Simulation summary

* InGaZnO4 with an amorphous structure, O atom (bonded to 2 Ga and 2 Zn; 2.48 Å from the defect) at interstitial H (charge -1; as H on metal; nearest metals In at 2.1 Å, In at 2.1 Å, Zn at 2.7 Å, Ga at 2.7 Å and In at 2.7 Å): r2SCAN (remark: such values missed their lab check; a learned potential made the glass; usually not the lowest form at this charge) quadrupole coupling C_Q of ¹⁷O -3.42 MHz, field-gradient asymmetry η 0.75
* amorphous mixed oxide of indium, gallium and zinc in the atomic proportions 1:1:4, O atom (bonded to 2 Ga and 1 Zn; 2.90 Å from the defect) at an O vacancy holding one H (charge -1; as H on metal; the missing O was bonded to 1 In and 3 Zn; nearest metals Zn at 1.6 Å, Zn at 1.8 Å, In at 2.0 Å, Zn at 2.1 Å and Zn at 3.5 Å): LAK on r²SCAN geometries (remark: such values missed their lab check; a learned potential made the glass; it may ionize in a larger cell; metals trap two of the electrons, and in HSE06 such forms are almost never as stable as charge +1) quadrupole coupling C_Q of ¹⁷O 3.43 MHz
* a-GaZnO (Ga:Zn = 1:5), O atom (bonded to 1 Ga and 2 Zn; to 4 Zn without the defect; 2.62 Å from the defect) at an O vacancy holding one H (charge +1; as H on metal; the missing O was bonded to 2 Ga and 1 Zn; nearest metals Ga at 1.7 Å, Zn at 1.8 Å, Ga at 3.0 Å, Zn at 3.5 Å and Zn at 3.5 Å): HSE06 on r²SCAN geometries (remark: such values missed their lab check; a learned potential made the glass; includes a lasting rearrangement of the glass) quadrupole coupling C_Q of ¹⁷O 4.72 MHz
* a-InGaO (In:Ga = 1:5), O atom (bonded to 2 In and 1 Ga; 3.61 Å from the defect) at an O vacancy (charge +2; the missing O was bonded to 2 In and 2 Ga; nearest metals Ga at 2.0 Å, In at 2.4 Å, In at 3.0 Å, Ga at 3.1 Å and In at 3.3 Å): r2SCAN (remark: such values missed their lab check; a learned potential made the glass; includes a lasting rearrangement of the glass) quadrupole coupling C_Q of ¹⁷O 6.05 MHz, field-gradient asymmetry η 0.51
* amorphous mixed oxide of indium, gallium and zinc in the atomic proportions 1:2:1, O atom (bonded to 2 In, 1 Ga and 1 Zn; 3.13 Å from the defect) at an O vacancy (charge +2; the missing O was bonded to 1 In and 2 Ga; nearest metals In at 1.8 Å, Ga at 2.1 Å, Ga at 2.9 Å, Zn at 3.2 Å and Ga at 3.3 Å): HSE06 on r²SCAN geometries (remark: such values missed their lab check; a learned potential made the glass) quadrupole coupling C_Q of ¹⁷O 2.25 MHz
* a-InGaO (In:Ga = 1:1), O atom (bonded to 1 In and 2 Ga at 1.81 to 2.14 Å), defect-free, quenched sample 1: r2SCAN (remark: such values missed their lab check; a learned potential made the glass) quadrupole coupling C_Q of ¹⁷O 4.29 MHz, field-gradient asymmetry η 0.61
* amorphous mixed oxide of indium, gallium and zinc in the atomic proportions 2:3:1, O atom (bonded to 3 In at 2.08 to 2.18 Å), defect-free, quenched sample 1: r²SCAN with semicore states (remark: such values missed their lab check; a learned potential made the glass) quadrupole coupling C_Q of ¹⁷O -4.39 MHz
* amorphous In-Zn oxide (In:Zn = 1:5), O atom (bonded to 1 In and 3 Zn; 3.26 Å from the defect) at interstitial H (charge +1; as a hydroxyl; nearest metals Zn at 2.4 Å, Zn at 2.5 Å, Zn at 2.5 Å, Zn at 2.6 Å and Zn at 2.7 Å): r2SCAN (remark: such values missed their lab check; a learned potential made the glass; includes a lasting rearrangement of the glass; the sign means little, as η is near 1) quadrupole coupling C_Q of ¹⁷O 2.45 MHz, field-gradient asymmetry η 0.92
* a-InGaO (In:Ga = 3:1), O atom (bonded to 2 In and 1 Ga; 3.04 Å from the defect) at an O vacancy (charge 0; the missing O was bonded to 2 In and 2 Ga; nearest metals Ga at 1.8 Å, In at 1.9 Å, Ga at 2.2 Å, In at 2.7 Å and Ga at 3.3 Å): r2SCAN (remark: such values missed their lab check; a learned potential made the glass; it may ionize in a larger cell) quadrupole coupling C_Q of ¹⁷O 4.70 MHz, field-gradient asymmetry η 0.69
* amorphous mixed oxide of indium, gallium and zinc in the atomic proportions 3:1:2, O atom (bonded to 2 In and 1 Ga; 3.46 Å from the defect) at an O vacancy (charge 0; the missing O was bonded to 2 In and 1 Ga; nearest metals In at 1.7 Å, In at 2.3 Å, Ga at 2.4 Å, Ga at 3.1 Å and Zn at 3.5 Å): HSE06 on r²SCAN geometries (remark: such values missed their lab check; a learned potential made the glass; it may ionize in a larger cell) quadrupole coupling C_Q of ¹⁷O 6.60 MHz
* amorphous mixed oxide of indium, gallium and zinc in the atomic proportions 5:1:6, O atom (bonded to 1 In, 1 Ga and 2 Zn at 1.85 to 2.33 Å), defect-free, quenched sample 3: r²SCAN with semicore states (remark: such values missed their lab check; a learned potential made the glass) quadrupole coupling C_Q of ¹⁷O -2.24 MHz
* amorphous mixed oxide of indium, gallium and zinc in the atomic proportions 2:1:1, O atom (bonded to 3 In and 1 Ga; 3.84 Å from the defect) at interstitial H (charge -1; as H on metal; nearest metals Ga at 1.6 Å, In at 2.1 Å, Ga at 2.9 Å, Ga at 3.3 Å and Ga at 3.7 Å): HSE06 on r²SCAN geometries (remark: such values missed their lab check; a learned potential made the glass; usually not the lowest form at this charge; includes a lasting rearrangement of the glass) quadrupole coupling C_Q of ¹⁷O 2.89 MHz
* amorphous mixed oxide of indium, gallium and zinc in the atomic proportions 1:4:1, O atom (bonded to 2 In and 1 Ga at 1.89 to 2.16 Å), defect-free, quenched sample 2: HSE06 on r²SCAN geometries (remark: such values missed their lab check; a learned potential made the glass) quadrupole coupling C_Q of ¹⁷O 5.46 MHz
* amorphous In-Ga-Zn oxide (In:Ga:Zn = 4:2:3), O atom (bonded to 3 In and 1 Zn; 3.45 Å from the defect) at an O vacancy (charge +2; the missing O was bonded to 3 In and 1 Ga; nearest metals In at 2.0 Å, In at 2.4 Å, In at 2.7 Å, Ga at 2.9 Å and In at 3.2 Å): r2SCAN (remark: such values missed their lab check; a learned potential made the glass) quadrupole coupling C_Q of ¹⁷O -2.19 MHz, field-gradient asymmetry η 0.39
* Ga2O3 with an amorphous structure, O atom (bonded to 3 Ga; 2.85 Å from the defect) at an O vacancy holding one H (charge -1; as H on metal; the missing O was bonded to 3 Ga; nearest metals Ga at 1.6 Å, Ga at 1.9 Å, Ga at 2.4 Å, Ga at 3.2 Å and Ga at 3.5 Å): LAK on r²SCAN geometries (remark: such values missed their lab check; a learned potential made the glass; metals trap two of the electrons, and in HSE06 such forms are almost never as stable as charge +1) quadrupole coupling C_Q of ¹⁷O 5.04 MHz
* amorphous In-Ga-Zn oxide (In:Ga:Zn = 5:1:3), O atom (bonded to 2 In and 1 Ga; to 3 In and 1 Zn without the defect; 1.88 Å from the defect) at interstitial H (charge -1; as a hydroxyl; nearest metals In at 2.5 Å, In at 2.6 Å, In at 2.6 Å, In at 2.7 Å and Zn at 3.4 Å): HSE06 on r²SCAN geometries (remark: such values missed their lab check; a learned potential made the glass; it may ionize in a larger cell; metals trap two of the electrons, and in HSE06 such forms are almost never as stable as charge +1; includes a lasting rearrangement of the glass) quadrupole coupling C_Q of ¹⁷O 4.98 MHz
* a-InZnO (In:Zn = 1:2), O atom (bonded to 4 In; 2.55 Å from the defect) at an O vacancy holding one H (charge +1; as H on metal; the missing O was bonded to 1 In and 2 Zn; nearest metals Zn at 1.9 Å, In at 2.0 Å, Zn at 2.0 Å, In at 3.2 Å and Zn at 3.3 Å): HSE06 on r²SCAN geometries (remark: such values missed their lab check; a learned potential made the glass) quadrupole coupling C_Q of ¹⁷O 3.81 MHz
* amorphous In-Zn oxide (In:Zn = 1:3), O atom (bonded to 2 In and 1 Zn; to 2 In and 2 Zn without the defect; 2.30 Å from the defect) at an O vacancy holding two H (charge +2; as one H on metal and a hydroxyl; the missing O was bonded to 3 In and 1 Zn; nearest metals Zn at 2.1 Å, In at 2.1 Å, In at 2.2 Å, In at 2.7 Å and Zn at 2.8 Å): r2SCAN (remark: such values missed their lab check; a learned potential made the glass; the sign means little, as η is near 1) quadrupole coupling C_Q of ¹⁷O 2.72 MHz, field-gradient asymmetry η 0.92
* amorphous mixed oxide of indium, gallium and zinc in the atomic proportions 2:1:3, O atom (bonded to 1 Ga and 3 Zn; 2.73 Å from the defect) at interstitial H (charge -1; as H on metal; nearest metals Ga at 1.6 Å, Ga at 2.0 Å, Zn at 2.6 Å, Zn at 3.1 Å and In at 3.3 Å): LAK on r²SCAN geometries (remark: such values missed their lab check; a learned potential made the glass; usually not the lowest form at this charge) quadrupole coupling C_Q of ¹⁷O 2.19 MHz
* amorphous In-Ga-Zn oxide (In:Ga:Zn = 2:1:2), O atom (bonded to 2 In, 1 Ga and 1 Zn; 3.22 Å from the defect) at an O vacancy holding one H (charge -1; as H on metal; the missing O was bonded to 3 In and 1 Ga; nearest metals Ga at 1.6 Å, In at 2.2 Å, In at 2.4 Å, In at 2.5 Å and Ga at 3.4 Å): LAK on r²SCAN geometries (remark: such values missed their lab check; a learned potential made the glass; the structure isn't a minimum in HSE06; it may ionize in a larger cell; metals trap two of the electrons, and in HSE06 such forms are almost never as stable as charge +1) quadrupole coupling C_Q of ¹⁷O 2.12 MHz
* amorphous In-Zn oxide (In:Zn = 1:1), O atom (bonded to 2 In and 2 Zn; 3.31 Å from the defect) at an O vacancy (charge +2; the missing O was bonded to 1 In and 3 Zn; nearest metals Zn at 1.9 Å, In at 2.1 Å, Zn at 2.2 Å, Zn at 3.1 Å and Zn at 3.2 Å): r2SCAN (remark: such values missed their lab check; a learned potential made the glass) quadrupole coupling C_Q of ¹⁷O 3.50 MHz, field-gradient asymmetry η 0.23
* amorphous mixed oxide of indium, gallium and zinc in the atomic proportions 1:3:6, O atom (bonded to 1 In and 3 Zn; 3.21 Å from the defect) at an O vacancy (charge 0; the missing O was bonded to 4 Zn; nearest metals Zn at 1.6 Å, Zn at 1.7 Å, Zn at 1.8 Å, Zn at 1.9 Å and Zn at 2.7 Å): HSE06 on r²SCAN geometries (remark: such values missed their lab check; a learned potential made the glass) quadrupole coupling C_Q of ¹⁷O 2.66 MHz
* amorphous mixed oxide of indium, gallium and zinc in the atomic proportions 1:1:2, O atom (bonded to 1 In, 1 Ga and 2 Zn; 3.04 Å from the defect) at an O vacancy (charge +2; the missing O was bonded to 1 In and 2 Ga; nearest metals In at 2.2 Å, Ga at 3.0 Å, Ga at 3.0 Å, Zn at 3.1 Å and Ga at 3.4 Å): LAK on r²SCAN geometries (remark: such values missed their lab check; a learned potential made the glass) quadrupole coupling C_Q of ¹⁷O 3.37 MHz
* amorphous mixed oxide of indium, gallium and zinc in the atomic proportions 4:1:1, O atom (bonded to 1 In, 1 Ga and 2 Zn; 3.58 Å from the defect) at an O vacancy (charge 0; the missing O was bonded to 3 In and 1 Zn; nearest metals In at 1.9 Å, In at 2.0 Å, In at 2.4 Å, Zn at 2.7 Å and Ga at 3.6 Å): LAK on r²SCAN geometries (remark: such values missed their lab check; a learned potential made the glass; it may ionize in a larger cell) quadrupole coupling C_Q of ¹⁷O -2.89 MHz
* amorphous mixed oxide of indium, gallium and zinc in the atomic proportions 3:2:1, O atom (bonded to 2 In and 1 Zn; 3.55 Å from the defect) at interstitial H (charge -1; as a hydroxyl; nearest metals Ga at 2.4 Å, In at 2.8 Å, In at 2.9 Å, In at 3.1 Å and Ga at 3.1 Å): LAK on r²SCAN geometries (remark: such values missed their lab check; a learned potential made the glass; metals trap two of the electrons, and in HSE06 such forms are almost never as stable as charge +1; includes a lasting rearrangement of the glass) quadrupole coupling C_Q of ¹⁷O 3.58 MHz
* In2O3 with an amorphous structure, O atom (bonded to 4 In; 3.13 Å from the defect) (the lower in coupling of 2 such) at an O vacancy holding two H (charge 0; as two H on metals; the missing O was bonded to 4 In; nearest metals In at 1.8 Å, In at 2.4 Å, In at 2.5 Å, In at 3.1 Å and In at 3.7 Å): HSE06 on r²SCAN geometries (remark: such values missed their lab check; a learned potential made the glass) quadrupole coupling C_Q of ¹⁷O -2.34 MHz
* amorphous Ga-Zn oxide (Ga:Zn = 2:1), O atom (bonded to 3 Ga; 2.67 Å from the defect) at an O vacancy (charge 0; the missing O was bonded to 3 Ga; nearest metals Ga at 1.4 Å, Ga at 1.6 Å, Ga at 2.3 Å, Ga at 3.4 Å and Zn at 3.4 Å): r2SCAN (remark: such values missed their lab check; a learned potential made the glass) quadrupole coupling C_Q of ¹⁷O 5.71 MHz, field-gradient asymmetry η 0.04
* a-GaZnO (Ga:Zn = 1:2), O atom (bonded to 2 Ga and 1 Zn; to 2 Ga and 2 Zn without the defect; 2.34 Å from the defect) at an O vacancy holding two H (charge 0; as two H on metals; the missing O was bonded to 1 Ga and 3 Zn; nearest metals Zn at 1.6 Å, Ga at 1.9 Å, Zn at 1.9 Å, Zn at 3.0 Å and Zn at 3.2 Å): HSE06 on r²SCAN geometries (remark: such values missed their lab check; a learned potential made the glass; the sign means little, as η is near 1) quadrupole coupling C_Q of ¹⁷O 5.37 MHz
* amorphous mixed oxide of indium, gallium and zinc in the atomic proportions 1:3:2, O atom (bonded to 3 Ga; 2.78 Å from the defect) at an O vacancy holding one H (charge +1; as H on metal; the missing O was bonded to 2 Ga and 1 Zn; nearest metals Ga at 2.0 Å, Ga at 2.0 Å, Zn at 2.9 Å, Ga at 3.2 Å and Ga at 3.3 Å): HSE06 on r²SCAN geometries (remark: such values missed their lab check; a learned potential made the glass) quadrupole coupling C_Q of ¹⁷O 6.28 MHz